Q: What does transition-state theory on optB88-vdW//r2SCAN+rVV10 give for the reaction [C2H3O2]* + Ru(EtCp)2 → EtCp* + [C2H3O2]Ru(EtCp)* (Ru(EtCp)2 = bis(ethylcyclopentadienyl)ruthenium) at a full inhibitor layer of acetic acid (bound by AcOH → C2H3O2* + ½ H2; 6.7 per nm²) on bare Cu(111) surface (1.48 nm² supercell, gas pressure 10 Pa) (remark: not checked against measurements; a surface atom is drawn up, over an unknown barrier; from a constrained structure, not a true saddle; the final products' energy is unknown; with estimated vibrations)?
A: The log10 of the net rate per site in s⁻¹ at 150 °C, ignoring competing reactions is -42.5, the log10 of the net rate per site in s⁻¹ at 250 °C, ignoring competing reactions is -34.5 and the log10 of the net rate per site in s⁻¹ at 350 °C, ignoring competing reactions is -29.0.

Task: estimate the transition-state theory on r2SCAN+rVV10 result for the reaction Mo(MeCp)(CO)2(NO) → Mo(MeCp)(CO)2(NO)* (between the inhibitors; Mo(MeCp)(CO)2(NO) = dicarbonyl(methylcyclopentadienyl)(nitrosyl)molybdenum) at a full inhibitor layer of bis(dimethylamino)dimethylsilane (bound by SiMe2(NMe2)2 → SiC4H12N* + C2H6N*; 1.1 per nm²) on bare TiN(100) (1.78 nm² cell, gas at 10 Pa) (remark: not checked against measurements; from a constrained structure, not a true saddle; its electronic state is in doubt; the top may be a constrained point on the way into the layer; with estimated vibrations).
Answer: log10 of the net rate per site in s⁻¹ at 150 °C, ignoring competing reactions 0.7, log10 of the net rate per site in s⁻¹ at 250 °C, ignoring competing reactions 1.1 and log10 of the net rate per site in s⁻¹ at 350 °C, ignoring competing reactions 0.5

Q: What does transition-state theory on rev-vdW-DF2//r2SCAN+rVV10 give for the reaction Zr(NMe2)4 → C8H23N4Zr* + H* (by C-H scission; Zr(NMe2)4 = tetrakis(dimethylamido)zirconium) at a full inhibitor layer of aniline (bound by aniline → C6H6N* + ½ H2; 2.0 per nm²) on bare W(110) surface (1.48 nm² supercell, gas pressure 10 Pa) (remark: not checked against measurements; assumes that the H is carried off; its electronic state is in doubt; with estimated vibrations)?
A: The log10 of the net rate per site in s⁻¹ at 150 °C, ignoring competing reactions is -2.1, the log10 of the net rate per site in s⁻¹ at 250 °C, ignoring competing reactions is -3.1 and the log10 of the net rate per site in s⁻¹ at 350 °C, ignoring competing reactions is -3.7.

Q: What does transition-state theory on rev-vdW-DF2//r2SCAN+rVV10 give for the reaction [C5H6O2]H* + HfCp(NMe2)3 → [C5H6O2]Hf(C5H5)(NMe2)2* + HNMe2 (HfCp(NMe2)3 = (cyclopentadienyl)tris(dimethylamido)hafnium) at a full inhibitor layer of acetylacetone (enol) (bound by Hacac → C5H7O2* + ½ H2; 2.5 per nm²) on bare Ru(0001) surface (1.57 nm² supercell, gas pressure 10 Pa) (remark: not checked against measurements; with estimated vibrations)?
A: The log10 of the net rate per site in s⁻¹ at 150 °C, ignoring competing reactions is -4.9, the log10 of the net rate per site in s⁻¹ at 250 °C, ignoring competing reactions is -5.3 and the log10 of the net rate per site in s⁻¹ at 350 °C, ignoring competing reactions is -5.5.

Q: What does transition-state theory on ωB97M-V//r2SCAN+rVV10 give for the reaction benzotriazole → C6H4N3* + H* (by N-H scission, opening one of the surface's Si-O bonds) on a-SiO2 with a surface OH coverage of 4.1 per nm² (1.45 nm² supercell, gas pressure 10 Pa) (remark: r2SCAN+rVV10 missed its lab check on sticking probabilities; one patch of a glass that a learned potential made; the product can fall back, so it assumes a further step that takes 1 s; the slab has a lower form; with estimated vibrations)?
A: The log10 of the net rate per site in s⁻¹ at 150 °C, ignoring competing reactions is -12.2, the log10 of the net rate per site in s⁻¹ at 250 °C, ignoring competing reactions is -11.5, the log10 of the net rate per site in s⁻¹ at 350 °C, ignoring competing reactions is -12.1 and the log10 of the net rate per site in s⁻¹ at 450 °C, ignoring competing reactions is -12.5.

Q: What does transition-state theory on ωB97M-V//r2SCAN+rVV10 give for the reaction N-H* + MoCp2H2 → N-MoH2(C5H5)* + CpH (MoCp2H2 = bis(cyclopentadienyl)dihydridomolybdenum) on amorphous Si3N4 with 4.3 NH2 and 4.3 NH per nm² (1.16 nm² cell, gas at 10 Pa) (remark: r2SCAN+rVV10 missed its lab check on sticking probabilities; its edge-sharing tetrahedra may be unusually reactive; one patch of a glass that a learned potential made; the slab has a lower form)?
A: The log10 of the net rate per site in s⁻¹ at 150 °C, ignoring competing reactions is -22.2, the log10 of the net rate per site in s⁻¹ at 250 °C, ignoring competing reactions is -18.3, the log10 of the net rate per site in s⁻¹ at 350 °C, ignoring competing reactions is -15.6 and the log10 of the net rate per site in s⁻¹ at 450 °C, ignoring competing reactions is -13.6.

Q: What does transition-state theory on optB88-vdW//r2SCAN+rVV10 give for the reaction O-H* + PCl3 → O-PCl2* + HCl on amorphous Al2O3 with 7.2 OH per nm² (1.11 nm² cell, gas at 10 Pa) (remark: r2SCAN+rVV10 missed its lab check on sticking probabilities; a lower path may exist; includes a surface proton's move; one patch of a glass that a learned potential made; other bonds change too; the slab has a lower form)?
A: The log10 of the net rate per site in s⁻¹ at 150 °C, ignoring competing reactions is -1.7, the log10 of the net rate per site in s⁻¹ at 250 °C, ignoring competing reactions is -1.5, the log10 of the net rate per site in s⁻¹ at 350 °C, ignoring competing reactions is -1.4 and the log10 of the net rate per site in s⁻¹ at 450 °C, ignoring competing reactions is -1.3.

Q: What does transition-state theory on HSE06-D3(BJ)//r2SCAN+rVV10 give for the reaction O-H* + HfCl4 → O-HfCl3* + HCl at a full inhibitor layer of bis(dimethylamino)dimethylsilane (bound by SiMe2(NMe2)2 + H* → SiC4H12N* + C2H7N; 2.3 per nm²) on hydroxylated (-111) surface of monoclinic ZrO2, with 4.5 bridging OH groups per nm² (1.33 nm² supercell, gas pressure 10 Pa) (remark: not checked against measurements; a higher saddle may lie on the way; from a constrained structure, not a true saddle; other bonds change too; the reference layer relaxed to a lower form; the true top may be higher; with estimated vibrations)?
A: The log10 of the net rate per site in s⁻¹ at 150 °C, ignoring competing reactions is -26.5, the log10 of the net rate per site in s⁻¹ at 250 °C, ignoring competing reactions is -21.5 and the log10 of the net rate per site in s⁻¹ at 350 °C, ignoring competing reactions is -18.1.